Simulation summary

Compound  Symmetry  Theory  Remark  CuZn–CuPd mixing energy (Pm-3m endmembers as reference) [meV per atom]
trigonal Cu3Zn2Pd  P-3m1  GGA-PBE  doubtful: it includes the strain energy of another functional's geometry  -65.69